At the HSE12s level, a sheet of Sn4Se3Te (+1.5% biaxial strain in its plane) shows an electron affinity (EA) of 3.3 eV.
According to HSE06 hybrid DFT, a sheet of Ge2Bi2Se5 has an electron affinity (EA) of 4.8 eV.
At the DFT-LDA level, a sheet of SnMoS4 (+1.6% biaxial strain in its plane) shows an electron affinity (EA) of 6.1 eV.
According to HSE06 hybrid DFT, a sheet of B2NP has an electron affinity (EA) of 3.3 eV.
According to WC, an atomically thin sheet of WS₂ (tungsten disulfide) (in-plane ε_xx = ε_yy = -1%) has an electron affinity (EA) of 3.6 eV.
According to PBE0@PBE, an atomically thin sheet of Bi₂Te₃ (bismuth telluride) has an electron affinity (EA) of 3.8 eV.
According to DFT (PBEsol), an atomically thin sheet of InSiTe₃ has an electron affinity (EA) of 4.4 eV.
At the HSE06@PBE level, a sheet of WMoS3Te (+3.2% biaxial strain in its plane) (remark: doubtful) shows an electron affinity (EA) of 4.6 eV.